First-principles data

| Formula | Space group | Theory | Result |
|---|---|---|---|
| triclinic Tc2V3F15 | P-1, no. 2 | r2SCAN+U | density 4.03 g cm⁻³; energy relative to competing phases 17 meV per atom; density of states at the Fermi level 0.09 per eV per atom |
| monoclinic GePN3 | P21, no. 4 | r²SCAN | density 4.05 g cm⁻³; atomization energy per atom 4.60 eV/atom |